Calculated properties

| compound | system | method | remark | binding energy Eb of the hafnium 4f7/2 level with respect to the vacuum level of the surface without adsorbates (calibrated to one measured line) [eV] |
|---|---|---|---|---|
| hydroxylated monoclinic HfO2(-111) surface (2.3 terminal OH/nm², 2.3 bridging OH/nm²) | Hf atom (in C9H24HfN3; bonded to 3 N, and to 2 O of the surface) of the adsorbed product of the step O-H* + Hf(NEtMe)4 → O-Hf(NEtMe)3* + HNEtMe, surface coverage 0.76 nm⁻² | PBEsol ΔSCF on r2SCAN+rVV10 geometries | its lab check passed, but had no case like this; its calibration, in a metal, may not carry over; the product may have lower forms; less sure for a transition metal in a compound | 20.32 |